Computed values

Crystal & Symmetry & System & Method & Volume [Å³ per atom] \\
\hline
CoNi3O4 & Cmmm & +3% uniaxial strain along [001] & PBE & 9.6 \\